sinoite (N2OSi2), uniaxially strained by +2% along [001] by HSE06@PBE -> theoretical energy band gap 6.35 eV
Ge2Si2Ti3Zr in Pmm2 by LDA -> theoretical energy band gap 0.00 eV
CaCH2O3Cl in C2/m, -0.5% isotropic strain within the (001) plane by HSE06@PBE -> theoretical energy band gap 5.22 eV
Ga3InN6Sc2 in Cm by r2SCAN -> theoretical energy band gap 1.70 eV
Co4HfSi4Zr in Cmmm, [001], [100] shear strain component = +2.25% by PBE -> theoretical energy band gap 0.00 eV
CGeSi2 in P-4m2, +1% isotropic strain within the (001) plane by SCAN -> theoretical energy band gap 0.00 eV
Ge2Si2TiV in C2, constrained to the TiTaGe2Si2 lattice by revPBE -> theoretical energy band gap 0.00 eV
HfZrTi2O8 in C2/m, -2.25% uniaxial strain along [001] by GLLB-SC -> theoretical energy band gap 4.21 eV
CGeSn2 in Cm by PBE -> theoretical energy band gap 0.00 eV
N2SiZn in R3m by r2SCAN -> theoretical energy band gap 1.14 eV
CuPt-type In0.5Ga0.5P, -1% isotropic strain within the (0001) plane by PBE -> theoretical energy band gap 0.58 eV [experiment: unstrained In0.5Ga0.5P (CuPt-ordered, R3m): band gap = 1.85 eV (298 K, ordered alloy, smallest gap observed)]
ordered Ge0.75Si0.25O2 in Cc by LDA -> theoretical energy band gap 2.63 eV
TiZrPTe2, sheet by PBEsol -> theoretical energy band gap 0.00 eV
CeO6Pb2Ta in R3 by HSEsol -> theoretical energy band gap 1.76 eV
OPb in Pmn2_1, +1.5% isotropic strain within the (010) plane by HSE06@PBE -> theoretical energy band gap 2.63 eV [experiment: unstrained OPb (tetragonal, P4/nmm): band gap = 1.9 eV (indirect)]
ordered Sn0.1Si0.4Ge0.5 in Cm by PBE0@PBE -> theoretical energy band gap 1.43 eV
B2N3Sb in Cmcm, pressurized to 4 GPa by HSE06@PBE -> theoretical energy band gap 0.90 eV
Li3CaMnP3 in R-3 by r2SCAN -> theoretical energy band gap 0.55 eV
PtS4Zr in P2/m, uniaxially strained by +2.4% along [010] by HSE06@PBE (remark: doubtful: the step to a band edge, which was taken from another method's bands, may not hold here) -> theoretical energy band gap 1.12 eV
AlAsBiGa in I2_12_12_1, +1% isotropic strain within the (001) plane by PBE0 (remark: doubtful: the gap is so narrow that the bands may be crossed or inverted) -> theoretical energy band gap 0.12 eV
TiSi5N8 in F-43m by GFN1-xTB (tight binding) -> theoretical energy band gap 1.51 eV
C8HfSi7 in P3m1 by LDA -> theoretical energy band gap 1.02 eV
GeSi2N4 in Pm, +2.4% biaxial strain in the (100) plane by PBE0@PBE -> theoretical energy band gap 5.28 eV
Al2InP3 in P3m1 by GW (G₀W₀@PBE) -> theoretical energy band gap 1.87 eV